Calculated properties

GaAl3N4 (P3m1), neutral Ga-on-Al antisite (site 1 of 3), 32-atom cell, from the pure elements
functional: optB88-vdW
remark: doubtful: it includes the strain energy of another functional's geometry
formation energy: 2.27 eV

AlGa2In2P5 (Cm), neutral phosphorus-site vacancy (site 4 of 5), supercell size: 30 atoms, reference: pure elements
functional: PBE
remark: doubtful: it includes the strain energy of another functional's geometry
formation energy: 1.73 eV

In2ScYN4 (Pmmm), neutral indium-site vacancy, supercell size: 32 atoms, reference: pure elements
functional: PET-OMat-S+D3(BJ) (machine-learned potential)
formation energy: 4.09 eV

ordered W0.5Mo0.5Se2 (P-6m2), neutral selenium-site vacancy (next to 3 Mo), supercell size: 24 atoms, reference: pure elements
functional: PBE
remark: doubtful: it includes the strain energy of another functional's geometry
formation energy: 2.53 eV

Al3Ta2Sc2 (Cmmm), neutral tantalum on the scandium site, supercell size: 28 atoms, reference: pure elements
functional: optB88-vdW
remark: doubtful: it includes the strain energy of another functional's geometry
formation energy: 0.47 eV

B2NP (R3m), neutral B-on-N antisite, 28-atom cell, from the pure elements
functional: PBE
remark: doubtful: it includes the strain energy of another functional's geometry
formation energy: 2.01 eV

PdSe (palladium(II) selenide) (P-3m1), neutral selenium on the palladium site, Se-rich case, periodic cell with 36 atoms
functional: PET-MAD-S 1.6 (machine-learned potential)
formation energy: 1.12 eV

AlTaTiC (P-3m1), neutral aluminum on the carbon site (next to 6 Ti), supercell size: 32 atoms, reference: pure elements
functional: PBEsol
formation energy: 5.97 eV

PdS2 (palladium disulfide), neutral sulfur on the palladium site in a sheet, S-rich case, periodic cell with 24 atoms
functional: r²SCAN
formation energy: 1.16 eV

In2AsSb (P3m1), neutral Sb-on-In antisite (next to 1 As and 3 Sb), 36-atom cell, from the pure elements
functional: MACE-MPA-0+D3(BJ) (machine-learned potential)
formation energy: 1.08 eV

ordered GaP0.5As0.5 (P2), neutral arsenic on the phosphorus site (site 2 of 2), supercell size: 32 atoms, reference: pure elements
functional: SevenNet-l3i5 (machine-learned potential)
formation energy: 0.14 eV

NiIr2Si6 (C2/m), neutral nickel-site vacancy, supercell size: 36 atoms, reference: pure elements
functional: SevenNet-0 (machine-learned potential)
formation energy: 1.67 eV

zinc-blende ZnSe (F-43m), neutral Zn vacancy, 32-atom cell, Zn-rich
functional: PBEsol
formation energy: 3.21 eV

Al2Ta3Ti3C4 (P-3m1), neutral native titanium interstitial, supercell size: 48 atoms, reference: pure elements
functional: PBE
remark: doubtful: it includes the strain energy of another functional's geometry
formation energy: 3.30 eV

TaRb3O8 (I-42m), neutral oxygen-site vacancy (site 1 of 2), supercell size: 24 atoms, reference: pure elements
functional: MACE-MPA-0 (machine-learned potential)
formation energy: 0.13 eV

ordered AgBr0.75Cl0.25 (Pm-3m), neutral bromine-site vacancy, supercell size: 32 atoms, reference: pure elements
functional: PW91
remark: doubtful: it includes the strain energy of another functional's geometry
formation energy: 1.71 eV

NbTaY2O8 (C2), neutral oxygen-site vacancy (site 3 of 4), supercell size: 24 atoms, reference: pure elements
functional: PBE
formation energy: 6.25 eV

h-magnesium oxide (P63/mmc), neutral magnesium-site vacancy, Mg-rich case, periodic cell with 32 atoms
functional: PBE+D3(BJ)
remark: doubtful: it includes the strain energy of another functional's geometry
formation energy: 9.01 eV

ordered In0.25Ga0.75As (Amm2), neutral gallium-site vacancy (site 2 of 2), supercell size: 32 atoms, reference: pure elements
functional: PET-OMAD-S (machine-learned potential)
formation energy: 3.04 eV

VWN2 (Imm2), neutral W vacancy, 32-atom cell, from the pure elements
functional: optB86b-vdW
remark: doubtful: it includes the strain energy of another functional's geometry
formation energy: 0.29 eV

AlN, neutral N-on-Al antisite in a sheet, 32-atom cell, Al-rich
functional: r²SCAN
remark: doubtful: it includes the strain energy of another functional's geometry
formation energy: 11.81 eV

MoSnSrO6 (P312), neutral native tin interstitial, supercell size: 27 atoms, reference: pure elements
functional: PBE
remark: doubtful: it includes the strain energy of another functional's geometry
formation energy: 1.94 eV

Cu3AgO2 (R-3m), neutral silver on the copper site, supercell size: 24 atoms, reference: pure elements
functional: optB88-vdW
remark: doubtful: it includes the strain energy of another functional's geometry
formation energy: 0.68 eV

Zn2Pb6S3Se5 (Pm), neutral selenium on the sulfur site (next to 3 Zn), supercell size: 32 atoms, reference: pure elements
functional: PBEsol
formation energy: -0.03 eV